Simulation summary

r2SCAN with HSE06 band edges run on scheelite-type yttrium orthovanadate, Mo(V) defect finished: E(1+/0) - E_VBM = 3.48 eV, E_CBM - E(1+/0) = 0.92 eV
DFT-HSE06 run on beta-gallium(III) oxide, nearest-neighbor Si(Ga)–O(i) pair finished: E(1+/1-) - E_VBM = 2.84 eV, E_CBM - E(1+/1-) = 1.34 eV
DD-RSH-CAM run on ZrO2 (space group Pca21), interstitial P finished: E(5+/3+) - E_VBM = 3.36 eV, E_CBM - E(5+/3+) = 3.08 eV, E(3+/1+) - E_VBM = 4.10 eV, E_CBM - E(3+/1+) = 2.35 eV, E(1+/1-) - E_VBM = 4.62 eV, E_CBM - E(1+/1-) = 1.82 eV
DD-RSH-CAM run on Bi3InO6 (space group R-3), O vacancy, site 18f at 0.06 0.2 0.39 (remark: further charges may be stable) finished: E(2+/0) - E_VBM = 2.49 eV, E_CBM - E(2+/0) = 1.52 eV
PBE0 run on monoclinic hafnia (space group P21/c, monoclinic), nearest-neighbor La(Hf)–W(Hf) pair finished: E(2+/1+) - E_VBM = 0.78 eV, E(1+/0) - E_VBM = 3.47 eV, E(0/1-) - E_VBM = 4.11 eV, E(1-/2-) - E_VBM = 5.43 eV
PBE0 run on w-aluminum nitride, nearest-neighbor Sc(Al)–V(N) pair (remark: at or just beyond a band edge in HSE06) finished: E(2-/3-) - E_VBM = 6.08 eV, E_CBM - E(2-/3-) = 0.24 eV
DFT-HSE06 run on YCuTeS (space group P21/c), Cu vacancy finished: E(0/1-) - E_VBM = 0.01 eV, E_CBM - E(0/1-) = 1.12 eV
r2SCAN with HSE06 band edges run on strontium stannate (space group Cmcm, orthorhombic), V(Sr) defect (remark: further charges may be stable) finished: E(1-/2-) - E_VBM = 1.78 eV, E_CBM - E(1-/2-) = 2.34 eV